First-principles data

With N12, we obtain for Ba2Sr2O3 (Cmm2) a Voigt–Reuss–Hill shear modulus of 12.13 GPa, a VRH-averaged elastic modulus E of 32.94 GPa, a highest phonon frequency at q = 0 for the cell used in the calculation of 343.0 cm⁻¹, a mixing energy relative to Ba4O3 and Sr4O3 in the P-43m structure of 10.13 meV per atom, a Hill-averaged Poisson ratio of 0.358 and a speed of sound (longitudinal, polycrystalline) of 3.629 km s⁻¹. With PET-OMAD-S (machine-learned potential), we obtain for Ta3Mo3C5N (P2) a Voigt–Reuss–Hill shear modulus of 185.9 GPa, a VRH-averaged elastic modulus E of 463.6 GPa, a highest phonon frequency at q = 0 for the cell used in the calculation of 640.2 cm⁻¹, a mixing energy relative to TaMoN2 and TaMoC2 in the Pmm2 structure of -34.58 meV per atom, a Hill-averaged Poisson ratio of 0.247 and a speed of sound (longitudinal, polycrystalline) of 6.851 km s⁻¹. With SevenNet-l3i5+D3(BJ) (machine-learned potential), we obtain for Ba2Sr3Au2O8 (Fmm2) a Voigt–Reuss–Hill shear modulus of 32.58 GPa, a VRH-averaged elastic modulus E of 86.63 GPa, a highest phonon frequency at q = 0 for the cell used in the calculation of 550.7 cm⁻¹, a mixing energy relative to Ba5Au2O8 and Sr5Au2O8 in the I4/mmm structure of 2.674 meV per atom, a Hill-averaged Poisson ratio of 0.329 and a speed of sound (longitudinal, polycrystalline) of 4.214 km s⁻¹. Calculations on LiTlSSe (I212121) with MACE-MPA-0 (machine-learned potential) yield a Voigt–Reuss–Hill shear modulus of 12.94 GPa, a VRH-averaged elastic modulus E of 33.51 GPa and a Hill-averaged Poisson ratio of 0.295. Calculations on LuH2Br (R-3m) with PET-OMAD-S+D3(BJ) (machine-learned potential) yield a Voigt–Reuss–Hill shear modulus of 28.11 GPa, a VRH-averaged elastic modulus E of 72.20 GPa, a c11 of 153.3 GPa, a c12 of 68.68 GPa, a c13 of 16.87 GPa and a c33 of 62.92 GPa. Calculations on CuInCl4 (I-4) with DFT-LDA yield a Voigt–Reuss–Hill shear modulus of 9.41 GPa, a VRH-averaged elastic modulus E of 25.42 GPa, a c11 of 35.71 GPa and a c12 of 27.28 GPa. Calculations on SrYCuSeTe2 (Cmcm) with PET-OMat-S+D3(BJ) (machine-learned potential) yield a Voigt–Reuss–Hill shear modulus of 31.09 GPa, a VRH-averaged elastic modulus E of 77.24 GPa, a Hill-averaged Poisson ratio of 0.242, a speed of sound (longitudinal, polycrystalline) of 3.892 km s⁻¹, an isotropic aggregate V_S of 2.271 km s⁻¹ and a Debye temperature from elastic wave velocities of 252.0 K. With MACE-MPA-0 (machine-learned potential), we obtain for Hg2Zn4S2TeSe3 (Cm) a Voigt–Reuss–Hill shear modulus of 18.01 GPa, a VRH-averaged elastic modulus E of 47.88 GPa, a highest phonon frequency at q = 0 for the cell used in the calculation of 277.9 cm⁻¹, a mixing energy relative to HgZn2SSe2 and HgZn2STe2 in the P3m1 structure of 3.74 meV per atom, a Hill-averaged Poisson ratio of 0.330 and a speed of sound (longitudinal, polycrystalline) of 3.466 km s⁻¹. Calculations on Zr2SeS (Pc) with SevenNet-0+D3(BJ) (machine-learned potential) yield a Voigt–Reuss–Hill shear modulus of 48.88 GPa, a VRH-averaged elastic modulus E of 131.6 GPa, a highest phonon frequency at q = 0 for the cell used in the calculation of 299.1 cm⁻¹, a mixing energy relative to ZrS and ZrSe in the I41md structure of 11.96 meV per atom, a Hill-averaged Poisson ratio of 0.346 and a speed of sound (longitudinal, polycrystalline) of 5.632 km s⁻¹. Calculations on BaZnInGa2 (Imm2) with PET-OMAD-S (machine-learned potential) yield a Voigt–Reuss–Hill shear modulus of 29.16 GPa, a VRH-averaged elastic modulus E of 72.53 GPa, a Hill-averaged Poisson ratio of 0.244, a speed of sound (longitudinal, polycrystalline) of 3.611 km s⁻¹, an isotropic aggregate V_S of 2.102 km s⁻¹ and a Debye temperature from elastic wave velocities of 244.1 K. Calculations on CsLu2Br7 (Cmmm) with GGA-PBEsol yield a Voigt–Reuss–Hill shear modulus of 15.44 GPa, a VRH-averaged elastic modulus E of 39.66 GPa, a highest phonon frequency at q = 0 for the cell used in the calculation of 183.2 cm⁻¹, a Hill-averaged Poisson ratio of 0.284, a speed of sound (longitudinal, polycrystalline) of 3.160 km s⁻¹ and an isotropic aggregate V_S of 1.734 km s⁻¹. With Stillinger-Weber (force field), we obtain for CdHgZn8Se6Te4 (C2) a Voigt–Reuss–Hill shear modulus of 27.54 GPa, a VRH-averaged elastic modulus E of 72.59 GPa, a highest phonon frequency at q = 0 for the cell used in the calculation of 320.3 cm⁻¹, a mixing energy relative to CdZn4Se3Te2 and HgZn4Se3Te2 in the Imm2 structure of 0.006 meV per atom, a Hill-averaged Poisson ratio of 0.318 and a speed of sound (longitudinal, polycrystalline) of 4.210 km s⁻¹.